## ordered TiGa0.5Al0.5 (space group P4/mmm, #123)
Meep, on r2SCAN results
polarization extinction ratio (PER) of the wire grid at 248 nm: 40.6 dB
wire-grid polarizer transmittance at 248 nm: 41 %

## FeTiO3 (space group Cc, #9)
Meep, on r2SCAN+U with the gap of HSE06 results
polarization extinction ratio (PER) of the wire grid at 248 nm: 19.9 dB
wire-grid polarizer transmittance at 248 nm: 53 %

## perovskite BaSnO3, gap: G0W0, wavelength: 248, period: 100, width: 30, height: 150
Meep, on r2SCAN with the gap of G0W0@r2SCAN results
polarization extinction ratio (PER) of the wire grid at 248 nm: 3.3 dB
wire-grid polarizer transmittance at 248 nm: 86 %

## LiMn3O6 (space group Cm, #8), gap: own, wavelength: 248, period: 100, width: 30, height: 150
Meep, on r2SCAN results
polarization extinction ratio (PER) of the wire grid at 248 nm: 37.5 dB
wire-grid polarizer transmittance at 248 nm: 43 %

## Sr4MnTi3O12 (space group R-3m, #166)
Meep, on r2SCAN+U with the gap of HSE06 results
polarization extinction ratio (PER) of the wire grid at 248 nm: 28.0 dB
wire-grid polarizer transmittance at 248 nm: 46 %

## Ti2CuIn (space group I4/mmm, #139)
Meep, on r2SCAN results
polarization extinction ratio (PER) of the wire grid at 248 nm: 30.9 dB
wire-grid polarizer transmittance at 248 nm: 46 %

## HgSn2Bi2 (space group I4/mmm)
Meep, on r2SCAN+rVV10 results
polarization extinction ratio (PER) of the wire grid at 248 nm: 21.6 dB
wire-grid polarizer transmittance at 248 nm: 57 %

## Ba8Sb10O27 (space group R3, #146)
Meep, on r2SCAN with the gap of HSE06 results
polarization extinction ratio (PER) of the wire grid at 248 nm: 16.1 dB
wire-grid polarizer transmittance at 248 nm: 57 %

## MnFe3Si4 (space group R3, #146)
Meep, on r2SCAN results
polarization extinction ratio (PER) of the wire grid at 248 nm: 45.1 dB
wire-grid polarizer transmittance at 248 nm: 37 %

## BaRu2O6 (space group P-31m, #162)
Meep, on r2SCAN with the gap of HSE06 results
polarization extinction ratio (PER) of the wire grid at 248 nm: 21.6 dB
wire-grid polarizer transmittance at 248 nm: 50 %

## Ca3Au7Sn2Ge2 (space group Imm2, #44)
Meep, on r2SCAN results
polarization extinction ratio (PER) of the wire grid at 248 nm: 19.1 dB
wire-grid polarizer transmittance at 248 nm: 42 %

## CuSn2As3 (space group Cc, #9), gap: HSE06, wavelength: 248, period: 100, width: 30, height: 150
Meep, on PBEsol results
polarization extinction ratio (PER) of the wire grid at 248 nm: 26.9 dB
wire-grid polarizer transmittance at 248 nm: 51 %

## RbAu4Pb4 (space group P42/nmc, #137)
Meep, on r2SCAN results
polarization extinction ratio (PER) of the wire grid at 248 nm: 14.8 dB
wire-grid polarizer transmittance at 248 nm: 41 %

## P8Te3 (space group R-3m, #166)
Meep, on r2SCAN+D4 results
polarization extinction ratio (PER) of the wire grid at 248 nm: 25.7 dB
wire-grid polarizer transmittance at 248 nm: 50 %

## As8Se3 (space group R-3m)
Meep, on r2SCAN+D4 results
polarization extinction ratio (PER) of the wire grid at 248 nm: 24.9 dB
wire-grid polarizer transmittance at 248 nm: 53 %

## tokyoite (Ba2MnV2O8(OH))
Meep, on r2SCAN+U with the gap of HSE06 results
polarization extinction ratio (PER) of the wire grid at 248 nm: 4.3 dB
wire-grid polarizer transmittance at 248 nm: 85 %

## LaCd2Al3 (space group P6/mmm, #191)
Meep, on r2SCAN results
polarization extinction ratio (PER) of the wire grid at 248 nm: 19.7 dB
wire-grid polarizer transmittance at 248 nm: 53 %

## shandite-type Ni3Sn2S2, gap: HSE06, wavelength: 248, period: 100, width: 30, height: 225
Meep, on r2SCAN+rVV10 results
polarization extinction ratio (PER) of the wire grid at 248 nm: 47.0 dB
wire-grid polarizer transmittance at 248 nm: 30 %

## Hf6ON (space group R-3, #148)
Meep, on r2SCAN results
polarization extinction ratio (PER) of the wire grid at 248 nm: 23.6 dB
wire-grid polarizer transmittance at 248 nm: 44 %

## NaPTeO5 (space group P-1, #2)
Meep, on r2SCAN with the gap of HSE06 results
polarization extinction ratio (PER) of the wire grid at 248 nm: 0.4 dB
wire-grid polarizer transmittance at 248 nm: 99 %

## Sb3Se2 (space group R-3m)
Meep, on r2SCAN+rVV10 results
polarization extinction ratio (PER) of the wire grid at 248 nm: 19.1 dB
wire-grid polarizer transmittance at 248 nm: 49 %

## Ca2Sn3O8 (space group C2/m, #12)
Meep, on r2SCAN with the gap of HSE06 results
polarization extinction ratio (PER) of the wire grid at 248 nm: 1.6 dB
wire-grid polarizer transmittance at 248 nm: 93 %

## MnPt2Au (space group P4/mmm, #123)
Meep, on r2SCAN results
polarization extinction ratio (PER) of the wire grid at 248 nm: 21.3 dB
wire-grid polarizer transmittance at 248 nm: 45 %

## CsSn6Te8 (space group Immm)
Meep, on r2SCAN+rVV10 results
polarization extinction ratio (PER) of the wire grid at 248 nm: 15.6 dB
wire-grid polarizer transmittance at 248 nm: 40 %

## Cu2MgSnSe4 (space group I-42m, #121)
Meep, on r2SCAN with the gap of HSE06 results
polarization extinction ratio (PER) of the wire grid at 248 nm: 41.9 dB
wire-grid polarizer transmittance at 248 nm: 43 %

## ordered inverse spinel Mn2TiO4
Meep, on r2SCAN with the gap of HSE06 results
polarization extinction ratio (PER) of the wire grid at 248 nm: 14.4 dB
wire-grid polarizer transmittance at 248 nm: 59 %

## kesterite Cu2ZnGeTe4
Meep, on r2SCAN+rVV10 results
polarization extinction ratio (PER) of the wire grid at 248 nm: 34.8 dB
wire-grid polarizer transmittance at 248 nm: 44 %

## alpha-Cu3V2O8 (space group P-1)
Meep, on r2SCAN+U with the gap of HSE06 results
polarization extinction ratio (PER) of the wire grid at 248 nm: 12.7 dB
wire-grid polarizer transmittance at 248 nm: 64 %

## Ca2PtIrO6 (space group C2/m, #12), gap: own, wavelength: 248, period: 100, width: 30, height: 150
Meep, on r2SCAN with the gap of VASP's r2SCAN results
polarization extinction ratio (PER) of the wire grid at 248 nm: 27.9 dB
wire-grid polarizer transmittance at 248 nm: 47 %

## Li5Sn2 (space group R-3m, #166)
Meep, on r2SCAN+rVV10 results
polarization extinction ratio (PER) of the wire grid at 248 nm: 20.2 dB
wire-grid polarizer transmittance at 248 nm: 51 %

## Ba3Ti3O8 (space group C2/m, #12)
Meep, on r2SCAN results
polarization extinction ratio (PER) of the wire grid at 248 nm: 24.9 dB
wire-grid polarizer transmittance at 248 nm: 48 %

## B1 PbS
Meep, on r2SCAN with the gap of HSE06 results
polarization extinction ratio (PER) of the wire grid at 248 nm: 25.3 dB
wire-grid polarizer transmittance at 248 nm: 53 %